Calculated properties

amorphous-phase InGaZnO4, H atom (neighbours Zn at 1.98 Å (which has 4 O); nearest O at 2.37 and 2.39 Å) with the most spin in its sphere at interstitial H (charge 0; as H on metal; nearest metals Zn at 2.0 Å, Ga at 2.3 Å, Ga at 2.5 Å, Zn at 2.6 Å and Zn at 2.7 Å) / DFT-r2SCAN (remark: a learned potential made the glass; the structure isn't a minimum in HSE06; this form is never the stable one in HSE06) / net s spin on the atom (in its PAW sphere): 0.294 electrons
amorphous oxide with a metal composition of In:Ga:Zn = 2:1:2, O atom (neighbours In at 2.07 Å (which has 5 O), In at 2.07 Å (4 O), In at 2.09 Å (6 O); 3.92 Å from the defect) at an O vacancy holding one H (charge 0; as H on metal; the missing O was bonded to 1 In, 1 Ga and 1 Zn; nearest metals Ga at 1.8 Å, Zn at 1.9 Å, In at 2.7 Å, Zn at 3.0 Å and Zn at 3.3 Å) / DFT-r2SCAN (remark: a learned potential made the glass; it may ionize in a larger cell; this form is never the stable one in HSE06) / net s spin on the atom (in its PAW sphere): 0.006 electrons / net p spin on the atom (in its PAW sphere): 0.047 electrons